Simulation summary

compound & case & theory & remark & trap energy above the valence band of 1L MoS2, +2/+1 transition [eV] & (+2/+1) transition level below the conduction band minimum of monolayer MoS2 [eV] & (+2/+1) charge transition level above the a-HfO2 VBM [eV] & separation between the amorphous HfO2 conduction-band edge and the +2/+1 trap level, E_C − E_t [eV] & trap energy above the valence band of 1L MoS2, +2/0 transition [eV] & (+2/0) transition level below the conduction band minimum of monolayer MoS2 [eV] \\
\hline
an O vacancy near the interface of amorphous HfO2 on monolayer MoS2 & 5.0 Å into the amorphous HfO2 from interface 2, at a site bonded to 3 Hf & HSE06+D3(BJ) & one site in one model; one charge is only metastable; the defect moves or rebonds away from this site; not converged with the cell's size; a lower structure may be missing; this method missed its lab check & 5.64 & -3.52 & 6.52 & -0.96 & 4.22 & -2.10 \\